At the binary-encounter-Bethe (BEB) theory on Hartree-Fock orbitals with an ωB97M-V threshold level, gaseous Ga(OAc)3 (name: tris(acetato)gallium) (remark: not checked against measurements) shows a k$_{ion}$ (Maxwellian electrons, k$_{BT}$ = 2 eV) of 2.4e-16 m³/s, a k$_{ion}$ (Maxwellian electrons, k$_{BT}$ = 3 eV) of 2.4e-15 m³/s, a k$_{ion}$ (Maxwellian electrons, k$_{BT}$ = 5 eV) of 1.9e-14 m³/s and a k$_{ion}$ (Maxwellian electrons, k$_{BT}$ = 10 eV) of 1.2e-13 m³/s.
At the ωB97M-V//r2SCAN+rVV10 level, Sn(NMe2)4 adsorbed on bare AlN(10-10) (coverage 0.59 per nm², reacted: split into SnC4H12N2 (on Al and N), C2H6N (on Al and N) and C2H6N (on Al), 2 Sn-N and 1 C-H bonds opened and 1 N-H bond formed) (remark: not checked against measurements; other products may be lower) shows a reactive adsorption energy relative to the gas-phase molecule (negative = exothermic) of -6.65 eV.
According to PBEsol ΔSCF on r2SCAN+rVV10 geometries, a Hf atom (in C6H20HfN3O3Zr; bonded to 2 O and 3 N) of the adsorbed product of the step Zr-O-H* + Hf(NMe2)4 → Zr-O-Hf(NMe2)3* + HNMe2 (earlier: ZrCl4 binds at O-H and loses Cl as HCl, then H2O replaces the grafted group's Cl with OH, releasing HCl (three times)) on low-cristobalite SiO$_{2}$ (101) facet terminated by single silanols at 4.9/nm² (0.61 nm⁻² coverage) (remark: not checked against measurements; the product may have lower forms; less sure for a transition metal in a compound) has a ΔBE(Hf 4f7/2) vs. Hf bound to 4 N in Hf(NMe2)4(g) of 0.57 eV.
At the HSE06-D3(BJ)//r2SCAN+rVV10 level, the reaction O-H* + RuO4 → O-RuO3(OH)* on model native oxide of Cu: Cu$_{2}$O(100), bridging OH coverage 5.6 per nm² (cell footprint 1.43 nm²) (remark: not checked against measurements) shows a reaction energy before product desorption, relative to the separated reactants of -1.70 eV.
According to HSE06 on r2SCAN geometries, a Zn atom (bonded to 4 O; 3.64 Å from the defect) at interstitial H (charge +1; as a hydroxyl; nearest metals In at 2.6 Å, In at 2.7 Å, In at 2.7 Å, Zn at 2.7 Å and Zn at 3.6 Å) in low-density a-InGaZnO$_{4}$ model with ρ = 5.24 g·cm⁻³ (remark: such values missed their lab check; a learned potential made the glass; the sign means little, as η is near 1) has a QCC C_Q for Zn-67 of 24.7 MHz.
According to HSE06+rVV10 on r2SCAN+rVV10 geometries, single Sn atom on freestanding 1H-MoSe$_{2}$ monolayer with two adjacent Se column vacancies (four Se atoms missing) (remark: not checked against measurements; leaving the opening costs more) has a trans-sheet penetration energy barrier measured from the as-landed position of 1.32 eV.
According to HSE06, the Au interstitial in monoclinic hafnium oxide (charge 0, spin 1/2, about C1 symmetry, nucleus: O with 4 Hf at 2.13 to 2.33 Å, 2.95 Å from the atom with the most spin) (remark: this charge is never the stable one) has an isotropic hyperfine parameter a for ¹⁷O of -12.6 MHz, a uniaxial hyperfine constant b of the oxygen-17 nucleus (A∥ = a + 2b) of -5.07 MHz, an atomic spin population (Voronoi partitioning) of 0.042 electrons, a s-orbital spin population in the atom's PAW sphere of 0.002 electrons and a p-orbital spin population in the atom's PAW sphere of 0.023 electrons.
According to PBEsol, w-Al$_{0.67}$Sc$_{0.33}$N:In with In at 16.7% of cation sites (fully relaxed, single Al$_{24}$Sc$_{16}$In$_{8}$N$_{48}$ SQS, single domain) (remark: not checked against measurements) has a piezoelectric coefficient e$_{33}$ of 2.31 C/m², a piezoelectric coefficient e$_{31}$ of -0.70 C/m², a piezoelectric coefficient e$_{15}$ of -0.28 C/m² and an e31,f of -2.20 C/m².
At the RPA@PBEsol//r2SCAN+rVV10 level, the reaction O(surface) + 2 HCl(g) → 2 Cl(surface) + H2O(g) on Cl-substituted a-Al$_{2}$O$_{3}$ (initially bare, 0.9 O nm⁻² replaced, 2 Cl for each) (simulation cell with a 1.11 nm² cross-section parallel to the surface) (remark: not checked against measurements; a rebuilt layer, which a real surface needn't reach; one patch of a glass that a learned potential made) shows a cumulative average reaction energy up to this coverage, starting from zero of -1.97 eV.
At the LDA on r2SCAN+rVV10 geometries level, the 180° (010) wall between ferroelectric domains of Pca21 orthorhombic ZrO$_{2}$ (tetragonal pattern unchanged, polar layers kept in register, -1% biaxial strain in the plane normal to the polar axis) (remark: not checked against measurements) shows a wall energy of 297.8 mJ/m² and a barrier for rigid one-step wall motion, O staying in its cation tetrahedron of 87.0 mJ/m².
According to B2GP-PLYP-D3(BJ)//ωB97X-D3(BJ), the dipolar dissociation (DD) channel e⁻ + CHFCl → F⁻ + [CHCl]⁺ + e⁻ (gas phase) (remark: not checked against measurements) has a thermodynamic threshold (T = 0 K) of 10.52 eV.
According to CCSD(T)//ωB97X-D3(BJ), the gas-phase ion-pair formation e⁻ + Ga(vinyl)2 → Ga(vinyl)⁺ + C2H3⁻ + e⁻ (remark: not checked against measurements) has a thermodynamic threshold (T = 0 K) of 9.04 eV.
At the RPBE//rev-vdW-DF2 level, the elementary step CH$_{4}$* → CH$_{3}$* + H* on the Si-terminated (011) surface of IrSi (axes b < a < c) (remark: not checked against measurements) shows a surface reaction energy ΔE, each adsorbate in its own cell of -0.25 eV.
According to PBE0-D3(BJ)//ωB97X-D3(BJ), the gas-phase dissociative electron attachment e⁻ + nPrSH → CH3CH2CH2S⁻ + H (parent molecule: 1-propanethiol) (remark: not checked against measurements) has a thermodynamic threshold (T = 0 K) of 1.74 eV.
According to r2SCAN+rVV10, triethylaluminium adsorbed on clean (0001) surface of ruthenium (cell footprint 1.01 nm²) has a difference in cell dipole moment, after minus before adsorption (positive if its positive end points outward) of 0.57 e Å, a change in work function upon adsorption of -1.06 eV, a shift in the adsorption energy due to zero-point vibrations of -0.04 eV and an entropy of adsorption in the harmonic approximation at 250 °C and 1 bar of -218 J/(mol K).
According to optB88-vdW//r2SCAN+rVV10, WCl5 adsorbed on a full inhibitor layer of acetylacetone (enol) (bound by Hacac + NH2* → C5H7O2* + NH3; 3.4 per nm²), less one molecule per cell, on amorphous Si3N4 with 4.3 NH2 and 4.3 NH per nm² (1.16 nm² cell) (remark: not checked against measurements; one patch of a glass that a learned potential made; the slab has a lower form) has a ΔE$_{ads}$ for the molecularly adsorbed state (negative = stable) of -1.88 eV.
According to HSE06, a Ti substitutional on In in cubic indium oxide (minimum-energy configuration at every charge state) (remark: not checked against measurements) has a hydrostatic strain-induced shift in formation energy for charge state q = +1 at ΔV/V = -1.5%, with E$_{F}$ at the valence band maximum of -126 meV, a hydrostatic strain-induced shift in formation energy for charge state q = +1 at ΔV/V = +1.5%, with E$_{F}$ at the valence band maximum of 121 meV, a change in defect formation energy at -2% biaxial strain in the (001) plane, most favorable orientation, charge state +1, Fermi level at the VBM of -147 meV, a change in defect formation energy at +2% biaxial strain in the (001) plane, most favorable orientation, charge state +1, Fermi level at the VBM of 178 meV, an E$_{form}$(ε = -1%) − E$_{form}$(ε = 0), uniaxial σ ∥ [110], q = +1, E$_{F}$ = E$_{V}$, lowest-energy orientation of -26 meV and an E$_{form}$(ε = +1%) − E$_{form}$(ε = 0), uniaxial σ ∥ [110], q = +1, E$_{F}$ = E$_{V}$, lowest-energy orientation of 24 meV.
According to LAK + defect scattering theory, off-center Cl on Mo's site in Mo5Si3 (I4/mcm) (the 4b Mo site) (remark: not checked against measurements) has a Tr(Δρ$_{0}$)/(3c) (c → 0) of 66.2 μΩ cm per at.%.
At the PBEsol ΔSCF on r2SCAN+rVV10 geometries level, a surface Ni atom (bonded to 6 Al and 4 Ni, and to 2 O of the adsorbate; 0.2 Å below the adsorbate-free surface's top heavy atom) beside reacted O3 (split into 3 × O (on Al and Ni)) on clean NiAl(110) surface (1.08 nm⁻² coverage) (remark: its lab check passed, but had no case like this; other products may be lower) shows an E$_{B}$(Ni 2p3/2) (E$_{F}$ = 0, calibrated to one experimental line) of 852.32 eV and a Ni 2p3/2 binding energy shift relative to the substrate peak of -0.56 eV.
According to optB86b-vdW on r2SCAN geometries, a Zn substitutional on N in cubic titanium nitride (TiN) (Fm$\bar{3}$m) (remark: not checked against measurements) has a solution energy of Zn relative to bulk Zn and N$_{2}$ of 7.06 eV.
According to r2SCAN+rVV10, the etch step (*O)(*Si)(*SiH)SiH + H(g) → (*Si)(*SiH)SiH2 + *O• (H• breaking the Si-O back bond, from the Si side; O inserted in one of its back bonds) on Si(100)-2×1 with the dangling bond of every dimer atom saturated by one H (computational cell spanning 1.18 nm² in the surface plane) (remark: not checked against measurements; other bonds change too) has a reaction energy from separated reactants to product of -0.42 eV.
According to HSE06 on r2SCAN geometries, a Ga atom (bonded to 5 O; 3.37 Å from the defect) at an O vacancy holding two H (charge 0; as two H on metals; the missing O was bonded to 3 Ga; nearest metals Ga at 1.7 Å, Ga at 1.9 Å, Ga at 2.1 Å, Ga at 2.9 Å and Ga at 3.2 Å) in amorphous-phase Ga$_{2}$O$_{3}$ (remark: such values missed their lab check; a learned potential made the glass) has a ⁷¹Ga quadrupole coupling C_Q (eQV_zz/h) of 24.2 MHz.
At the PBEsol level, interstitial N diffusion in anatase (titanium dioxide) (path: the lowest for long-range travel, charge +3) (remark: not checked against measurements) shows an E$_{m}$ of 1.51 eV, a migration volume (positive if pressure raises the barrier) of 0.2 Å³, a ∂E$_{m}$/∂ε$_{biax}$ in the (001) plane, tensile strain positive of 29 meV/%, a min. dE_m/dε over orientations (uniaxial stress ∥ [100], tensile ε > 0) of -44 meV/% and a highest change in migration barrier per unit tensile strain over all orientations, uniaxial stress along [100] of 68 meV/%.
According to CCSD(T)//ωB97X-D3(BJ), the gas-phase EI fragmentation pathway NbO$_{2}$ + e⁻ → NbO + O⁺ + 2e⁻ (remark: not checked against measurements; a large triples correction) has a thermodynamic threshold (T = 0 K) of 20.15 eV.
According to PBE0-D3(BJ), the gas-phase reaction WF4(OH)2 → WF3(OH)2 + F has a bond dissociation enthalpy (BDE) at 298 K of 446.0 kJ mol⁻¹ and an entropy of reaction at 298 K and 1 bar of 138 J/(mol K).
At the HSE06 level, single hydrogen atom at an oxygen vacancy site in amorphous In-Ga-Zn oxide, cation ratio In:Ga:Zn = 1:3:6 (mean across sites) (remark: a learned potential made the glass; not checked against measurements; the RPA puts such levels lower in energy; some of its traps are shallow in r2SCAN, and may ionise in a larger cell) shows a (+/−) transition level below the conduction band of -0.48 eV and an E$_{CBM}$ − ε(+1/-1), with any energy-lowering hop made in each charge state of -0.55 eV.
According to PBE0-D3(BJ)//ωB97X-D3(BJ), the gas-phase dissociation MoOCl(OiPr) → MoCl(OiPr) + O (remark: not checked against measurements) has a bond dissociation energy D_0 of 6.53 eV.
According to HSE06 (relaxed in HSE06), the F_O defect in a-In-Ga-Zn-O with a cation ratio of In:Ga:Zn = 4:1:1 (oxygen position formerly bound to one gallium (1.82 Å) and two indium atoms (2.11, 2.17 Å)) (remark: a learned potential made the glass; not checked against measurements; one site in one model) has an energy change on filling the oxygen vacancy from ½F$_{2}$ (charge 0 before and +1 after, Fermi level at the conduction band edge, negative if favourable) of -4.77 eV and an energy change on filling the oxygen vacancy from ½F$_{2}$ (charge +2 before and +1 after, Fermi level at the conduction band edge, negative if favourable) of -4.00 eV.
At the HSE06+D3(BJ)//r2SCAN+rVV10 level, monolayer MoS$_{2}$ with an adsorbed Fe_6 cluster (lowest-energy isomer identified, without surface reaction) (remark: the same calculation in r2SCAN+rVV10 missed its lab check; the program warned about an electronic state; its magnetic state differs between methods; the flat form isn't level) shows an energy gain per atom on clustering of isolated adatoms (positive if clustering is favourable) of 0.86 eV and an E$_{b}$ = (E$_{slab}$ + n E$_{atom}$ − E$_{cluster}$/slab)/n of 2.05 eV.
According to ωB97X-D3(BJ), gaseous SiH3Br⁺ (doublet, cation of: bromosilane) has a Hirshfeld atomic charge of Si of 0.50 e, a minimum Hirshfeld atomic charge q(H) of 0.00 e, a most positive hydrogen Hirshfeld atomic charge of 0.01 e, a Hirshfeld atomic charge of Br of 0.49 e, a Si Hirshfeld spin population of 0.04 and a lowest Hirshfeld atomic spin density among the H atoms of 0.01.
According to RPBE//rev-vdW-DF2, cyclic C(CHCH$_{2}$)CHCHCHCH adsorbed on the Rh(211) surface (remark: the same calculation in rev-vdW-DF2 missed its lab check) has a formation energy ΔE$_{f}$ with respect to gaseous CH$_{4}$ and H$_{2}$ of 7.35 eV.
At the ωB97M-V//r2SCAN+rVV10 level, a neutral C atom on Si's site in clean antimony-terminated silicon (001) surface, 2×1 (cell cross-section 2.36 nm² parallel to the surface) (remark: r2SCAN+rVV10 missed its lab check; includes a rearrangement of the surface) shows an energy of the atom in the second layer relative to the ninth layer of 0.10 eV.